Computed values

crystal & case & functional & HOMO energy [eV] & LUMO energy (may be a diffuse state) [eV] & continuum solvation energy [kJ/mol] & dipole moment [D] \\
\hline
neutral complex [RuF₃(H₂O)₃] in water & octahedrally coordinated, doublet spin state & ωB97M-V/SMD//B3LYP-D4 with no outer waters & -8.827 & -0.105 & -233.3 & 13.07 \\